Simulation summary

According to r2SCAN with HSE06 band edges, vanadium incorporated on the Dy sublattice in dysprosium oxide Dy2O3 (Ia-3) (24d Wyckoff site with 6 oxygen neighbors, average site–O distance 2.28 Å) (remark: such peaks were too low in GaN; this method missed its lab check on levels) has an emission peak energy for radiative hole capture in charge state 0 of 1.82 eV.
At the r2SCAN+rVV10 level, a surface O atom (bonded to H and Ti, and to Al of the adsorbate; donating an H bond to O; level with the adsorbate-free surface's top heavy atom) beside intact adsorbed AlMe2Cl on OH-terminated anatase TiO2(001) (4.7 terminal OH nm⁻²) (θ = 0.78 nm⁻²) (remark: the real surface's full reconstruction is left out; at best metastable, as a reacted form is lower) shows a bonded O–H distance of 1.02 Å, a bonded O–Ti distance of 1.87 Å, an oxygen–aluminum bond distance to the adsorbate of 1.88 Å and a H···O distance of the donated hydrogen bond of 1.48 Å.
According to r2SCAN ΔSCF on r2SCAN+rVV10 geometries, a C atom (bonded to H, N and 2 C; one of 2 alike) of intact adsorbed SiH3(NiPr2) on structurally distorted (100)-oriented cubic TaN with a bare surface (θ = 0.65 nm⁻²) (remark: its lab check passed, but had no case like this; the thin slab distorts; the surface is metastable, as it has a lower form; the slab is probably too thin, so it may be 0.4 eV off; at best metastable, as a reacted form is lower; the hole is probably overscreened in this small cell) has a C 1s binding energy (referenced to the Fermi level, calibrated to one measured line) of 286.62 eV.
At the PBEsol ΔSCF on r2SCAN+rVV10 geometries level, a surface Mo atom (bonded to 10 Mo, and to N of the adsorbate; 0.2 Å above the adsorbate-free surface's top heavy atom) beside intact adsorbed HfCp(NMe2)3 on adsorbate-free Mo (110) facet (θ = 0.89 nm⁻²) (remark: its lab check passed, but had no case like this; partly dissociated, with a bond stretched by over 18%) shows a Mo 3d5/2 binding energy (referenced to the Fermi level, calibrated to one measured line) of 227.76 eV and a molybdenum 3d5/2 core-electron binding energy shift (ΔCEBE) from the same level in the substrate of -0.13 eV.
According to LAK with a full core hole on r2SCAN geometries, the mean spectrum of 8 random O atoms in a-InGaZnO4 cooled at a rate of 3 × 10¹² K/s (pristine, quenched model 7, 1 eV broadening, energies calibrated against the measured ZnO peak) (remark: not checked against measurements; a learned potential made the glass) has a σ_abs at the only O K-edge peak of 0.99 Mb.
At the optB88-vdW//rev-vdW-DF2 level, the reaction Ru(EtCp)(dmpd)* → Ru(cyclo[C(CH2CH3)CCHCHCH])(dmpd)* + H* on Ru(10-15) precovered with 1.2 (EtCp) per nm² (1.69 nm² cell, dmpd: 2,4-dimethylpentadienyl) (remark: the same calculation in rev-vdW-DF2 missed its lab check on clean surfaces' barriers) shows a barrier height from the adsorbed reactant to the transition state of 1.21 eV and an apparent activation barrier, referenced to the gas-phase reactant of -2.65 eV.
At the r2SCAN level, an O atom (bonded to 1 In and 3 Ga at 1.95 to 2.19 Å) in amorphous In-Ga oxide (In:Ga = 1:2) (defect-free, quenched sample 3) (remark: such values missed their lab check; a learned potential made the glass) shows a ¹⁷O quadrupole coupling C_Q (eQV_zz/h) of 2.67 MHz and an asymmetry η_Q of the quadrupole coupling tensor of 0.67.
At the PBEsol on r2SCAN geometries level, the point defect Mo_{Al} in intermetallic IrAl (Pm-3m) (remark: not checked against measurements) shows a Mo impurity formation energy, referenced to bulk Mo and bulk Al of 3.71 eV.